Simulation summary

| crystal | space group | case | method | remark | result | measured |
|---|---|---|---|---|---|---|
| dipotassium tetrabromopalladate | P4/mmm, No. 123 | - | r2SCAN meta-GGA | doubtful | hole mass (harmonic mean over directions) 3.553 m_e | - |
| β-strontium carbodiimide | - | (0001) biaxial strain, ε = +0.8% | mBJ | - | hole mass (harmonic mean over directions) 1.062 m_e | - |
| zinc blende cadmium(II) telluride | F-43m, No. 216 | - | r2SCAN meta-GGA | - | hole mass (harmonic mean over directions) 0.207 m_e | hole mass 0.63 m_e (zincblende, 300 K) |
| wurtzite germanium carbide | P6₃mc, No. 186 | at 4.5 GPa | GFN1-xTB (tight binding) | - | hole mass (harmonic mean over directions) 0.603 m_e | - |
| AsGaPSc | R3m, No. 160 | - | DFT-LDA | - | hole mass (harmonic mean over directions) 0.283 m_e; elastic constant C11 100.8 GPa; elastic constant C12 51.38 GPa; elastic constant C13 52.52 GPa; elastic constant C33 127.6 GPa | - |
| CNNaO | R3m, No. 160 | (0001) biaxial strain, ε = -1.5% | r2SCAN meta-GGA | - | hole mass (harmonic mean over directions) 2.237 m_e; energy relative to the unstrained cell 1.150 meV/atom; mean in-plane stress, positive in tension -0.696 GPa | - |
| zinc blende beryllium selenide | F-43m, No. 216 | - | TASK | - | hole mass (harmonic mean over directions) 0.380 m_e | - |
| Li₈O₃Te | Pm-3m, No. 221 | - | DFT (PBEsol) | doubtful | hole mass (harmonic mean over directions) 1.052 m_e | - |
| matlockite-type BaFCl | P4/nmm | - | PBE+D3 | - | hole mass (harmonic mean over directions) 1.495 m_e | - |
| BaMo₂O₈Pb | I-4, No. 82 | - | DFT-LDA | - | hole mass (harmonic mean over directions) 2.030 m_e; energy of mixing from BaMoO4 and PbMoO4 in the I41/a structure 6.730 meV/atom | - |
| rock-salt KBr | Fm-3m | - | DFT (PBEsol) | - | hole mass (harmonic mean over directions) 1.265 m_e; shear modulus (Hill average) 8.16 GPa; Young's modulus (Hill average) 20.83 GPa; elastic constant C11 36.99 GPa; elastic constant C12 4.81 GPa; elastic constant C44 4.98 GPa | shear modulus 7.94 GPa (rock salt, 293 K, Hill average of single-crystal constants, resonance), Young's modulus 27 GPa, C11 34.6 GPa (adiabatic), C12 6.1 GPa (single crystal, Brillouin scattering), C44 5.05 GPa (adiabatic) |
| RbNa3Br4 | Pm-3m | - | DFT (PBEsol) | - | hole mass (harmonic mean over directions) 1.023 m_e; shear modulus (Hill average) 9.78 GPa; Young's modulus (Hill average) 25.00 GPa; highest zone-centre vibration of the computed cell 163.8 cm⁻¹; energy of mixing from NaBr and RbBr in the Fm-3m structure 69.75 meV/atom; Poisson's ratio (Hill average) 0.279 | - |